| Crystal | Space group | Case | Method | Remark | Result |
|---|---|---|---|---|---|
| hexagonal HfRhSn | P-62c | neutral Sn(Rh) (9-fold site), 36-site supercell | DFT (r2SCAN) | - | density of states within about 0.4 eV of the Fermi level 0.440 states/eV per atom |
| cubic CdF6LiRb2 | Fm-3m | - | r2SCAN+SOC | doubtful: the average over energy may be far from the value at the Fermi level itself, and can even change the other way | density of states within about 0.4 eV of the Fermi level 0.521 states/eV per atom |
| hexagonal BiCuMg14 | P-6m2 | Al(Mg) (next to 12 Mg), dopant: Al, 2.38% | DFT (r2SCAN) | - | lattice constant a 6.294 Å; lattice constant c 10.16 Å; mean distance from the doped site to its 12 nearest neighbours 3.097 Å; change in volume per atom -0.769 % |
| monoclinic Si3Ti2V2 | C2/m | - | DFT (r2SCAN) | - | density 4.692 g/cm³; mean distance to the nearest neighbour 2.474 Å; lattice constant a 9.425 Å; lattice constant b 3.467 Å; lattice constant c 6.592 Å; β of the conventional cell 112.1 ° |